Simulation summary

| Compound | Symmetry | Case | Functional | ΔE_ads(OOH) at the r²SCAN level [eV] |
|---|---|---|---|---|
| CuPdO3 | Cmmm | (021) surface, slab: large | DFT-r2SCAN | 3.38 |
| silver bismuth copper oxide (Ag2BiCu4O8) | Cmmm, No. 65 | (110) surface plane | DFT-r2SCAN | 4.25 |